At the r2SCAN meta-GGA level, Ag2CrSi in P4mm shows a density of 8.33 g/cm³, an energy above competing phases of 45 meV/atom, a cohesive energy of 3.55 eV/atom and a states at Fermi level of 0.21 per eV per atom.
At the r2SCAN meta-GGA level, MnMoO(PO4) in C2/c shows a density of 4.49 g/cm³, an energy above competing phases of 88 meV/atom and a cohesive energy of 5.43 eV/atom.